Calculated properties

crystal, space group, case, theory, result
CoP2SrV, I-4m2, "Ni_Co, 1/5 substitution", DFT-HSE06, electronic DOS in a window of about ±0.4 eV centered on the Fermi energy 0.223 states/eV per atom; electron spin polarization in an energy window around E_F 32.55 %; total spin magnetic moment of the cell 12.99 μB; maximum spin magnetic moment on a single atom 1.690 μB
AlFeMnMo, F-43m, "Cu_Mn, 1/8 substitution", DFT-r2SCAN, electronic DOS in a window of about ±0.4 eV centered on the Fermi energy 0.394 states/eV per atom